| Crystal | Case | Theory | Remark | Interlayer binding energy per van der Waals gap [meV/Å²] |
|---|---|---|---|---|
| 5-layer WS₂ in the AbA-BcB-CbC-BcB-CaC stacking order | stacking listed bottom to top, anions in uppercase | rev-vdW-DF2 | not checked against measurements; this method probably binds layers somewhat too strongly | 22.71 |